First-principles data

Pb3MgSe2Te2 (R3m) was studied in SevenNet-0 (machine-learned potential), where its cell volume per atom equals 30 A^3/atom. PdAg2F6 (P-31m) was studied in vdW-DF3-opt1, where its cell volume per atom equals 14 A^3/atom. Nb1 Ni1 Si1 (I4/mmm, No. 139) was studied in r2SCAN, where its cell volume per atom equals 13 A^3/atom. Within SOGGA11, Ag5 Sc1 (P-62m, No. 189) is found to have a cell volume per atom of 19 A^3/atom.